First-principles data

Formula	Symmetry	Theory	Formation energy from the elements [eV/atom]
Ba2ScPd4Sb3	P-4m2	PBEsol	-0.86